| compound | case | method | remark | energy of mixing from In6TeSe3S2 and Al6TeSe3S2 as such sheets [meV/atom] |
|---|---|---|---|---|
| Al5InTeSe3S2 | sheet | PBE | doubtful: it includes the strain energy of another functional's geometry | 2.281 |